Calculated properties

We ran optB88-vdW on rev-vdW-DF2 geometries on an ordered monolayer of the carboxylic acid C12H24O3 (R-COOH → RCOO* + ½ H2, R = 11-hydroxyundecyl) on bare Mo(110) substrate (packing density 4.77 molecules/nm², 1 per supercell) (remark: this kind of calculation missed its lab check; such changes were mostly too negative; noisy by about 0.05 eV; a carboxylate has bent over, and binds through its carbon too) and found that its work function change upon coating is -0.64 eV.
We ran r2SCAN+rVV10 on rev-vdW-DF2 geometries on an ordered monolayer of the thiol C18H38S (R-SH → RS* + H*, R = octadecyl, H* on a surface anion) on bare AlN(10-10) (remark: this kind of calculation missed its lab check) and found that its molecular areal density of lowest energy per molecule (candidates 2.59, 3.24 and 4.32) is 2.59 molecules/nm².
We ran RPBE on r2SCAN+rVV10 geometries on (001)-oriented polar orthorhombic ZrO₂ (space group Pca2_1) between short-circuited boron-terminated ZrB₂(0001) electrodes (thickness 8 cation planes, AlB₂-structured ZrB₂ strained in plane to the ferroelectric, atomically sharp interfaces, monodomain, polarization with respect to the cubic fluorite phase) (remark: the same calculation in HSE06 missed its lab check) and found that its n-type Schottky barrier with polarisation pointing away from the interface is 1.51 eV, its n-type Schottky barrier with polarisation pointing towards the interface is 1.65 eV, its p-type Schottky barrier with polarisation pointing away from the interface is 2.48 eV and its φBp at the interface where P points from the film into the electrode is 2.35 eV.
When substitutional nitrogen on the sulfur sublattice of an unsupported 2H-MoS₂ monolayer at 2% tensile biaxial strain is calculated with r2SCAN+rVV10 (remark: such values missed their lab check), the (+1/0) donor level above the valence band is -0.14 eV, the (+1/0) donor level below the conduction band is 1.43 eV, the absolute (+1/0) transition level (vacuum level = 0) is -6.15 eV, the (0/-1) acceptor level above the valence band is 0.79 eV, the (0/-1) acceptor level below the conduction band is 0.51 eV and the absolute (0/-1) transition level (vacuum level = 0) is -5.23 eV.
When diffusion of subsurface O toward the Pt(111) surface (2.1 O/nm², subsurface (≤ 2.15 Å deep) → surface, most stable site of each) is calculated with RPBE + harmonic transition-state theory on rescaled rev-vdW-DF2 geometries and vibrations, the decadic logarithm of the 200 °C rate coefficient in s⁻¹ is 5.5, the decadic logarithm of the 300 °C rate coefficient in s⁻¹ is 6.9 and the decadic logarithm of the 400 °C rate coefficient in s⁻¹ is 7.8.
When the third intermediate in the aqueous cleavage of the Ge-O bond of GeF3-OGe(OH)3 (a cluster model of GeO2) by F⁻ (3 further explicit waters, etchant at 1 mol/L, associative path; at this point: adduct) is calculated with B3LYP-D4/C-PCM, the internuclear distance of the scissile Ge–O bond to the leaving group is 2.042 Å.
When oxygen interstitial in melt-quenched amorphous InGaZnO₄ (270 K/ps) (at a site where it rests at charge 0 as a peroxide ion, with O bonded to Ga at 1.98 Å, Ga at 2.12 Å, and O bonded to In at 2.09 Å, In at 2.22 Å, Fermi level at the conduction band minimum, against ½O2) is calculated with HSE06 (relaxed in HSE06) (remark: a learned potential made the glass; not checked against measurements, and a related check on crystals missed; one site in one model; a lower form of another sort isn't counted), the formation energy of the defect in the -1 charge state is 0.09 eV.
We ran r2SCAN on HSE06 geometries on a Niᵢ center in 4H-SiC in P6₃mc, #186 (4H polytype, charge +2, spin 1, about C3v symmetry, nucleus: Ni with 6 C at 2.08 to 2.26 Å and 6 Si at 2.15 to 2.56 Å, part of the defect and with the most spin) (remark: transition-metal guests' couplings missed their lab check; the orbital term is left out, and may be large) and found that its ⁶¹Ni anisotropic hyperfine coupling (A∥ − A_iso)/2 is 0.94 MHz.